DFT results

compound	symmetry	case	method	remark	result
Ag2CsSSe3V	C2, No. 5	-	DFT (r2SCAN)	-	atomic volume 28.5 A^3/atom
Mg2B2O5 (magnesium pyroborate)	P-1, No. 2	-	a search for surface states (r2SCAN)	-	calculated portion of the bandgap spanned by surface states 1.03 eV; calculated extent of occupied surface states into the band gap 0.68 eV; calculated in-gap extent of unoccupied surface states below the bulk CBM 0.35 eV
FeGa3La4O12	R-3c, No. 167	ion: O, by: vacancy, directions: 3	r2SCAN+U (on a learned potential's structures, which DFT didn't relax again where its forces were small, with any size correction from that potential's own relaxations)	here with no correction for the supercell's size	activation barrier for oxygen vacancy migration in three dimensions 0.40 eV
BeGaB3O7	C2221	-	evGW0 from r2SCAN	-	minimum direct band gap (evGW0) 8.17 eV
(211)-oriented Cu2O4Pb surface	I41/a, No. 88	-	r2SCAN+U+rVV10	-	ionization energy 5.84 eV
LaN5Ti3V	Pmmn, No. 59	-	DFT (r2SCAN)	-	G-modulus 122 GPa; modulus of elasticity in tension 310 GPa
Al2N4Pb3Ti8	Pm, No. 6	-	DFT (r2SCAN)	-	mass density 7.26 g/cm^3; energy above the convex hull of competing phases 93 meV atom⁻¹; cohesive energy E_c 5.28 eV atom⁻¹; electronic DOS g(E_F) 0.55 per eV per atom
Al6Au3CuNi2Pd6	Cm, No. 8	-	DFT (r2SCAN)	-	E_ad of H using r²SCAN -0.50 eV; E_ad of O using r²SCAN -0.51 eV; difference in adsorption energies (H minus O) at the r²SCAN level 0.01 eV
Ca2MgSi3	Pnnm, No. 58	-	DFT (PBEsol)	-	heat of formation -0.45 eV atom⁻¹
Cd2NaTe4Tl	I-42m, No. 121	-	hybrid DFT (HSE06)	-	calculated smallest direct gap 1.32 eV
GeO8Se2	P-3, No. 147	-	r2SCAN+rVV10	-	K_0 44 GPa
Nb3O20Ru7	Cmm2, No. 35	-	DFT (r2SCAN)	the magnetic order is undecided	magnetic moment per atom 0.13 Bohr magnetons per atom
Ag6CuF36Mn5	P-1, No. 2	-	r2SCAN+U	-	atomic volume 12.7 A^3/atom
Ag2MgSiSe4	I-4	-	r2SCAN+rVV10	-	magnetic moment per atom 0.00 Bohr magnetons per atom
CaLa2Sb2	P4/mbm	-	r2SCAN+rVV10	-	G-modulus 35 GPa; modulus of elasticity in tension 87 GPa
Na2NiO6Te	R-3, No. 148	-	r2SCAN+rVV10	-	magnetic moment per atom 0.00 Bohr magnetons per atom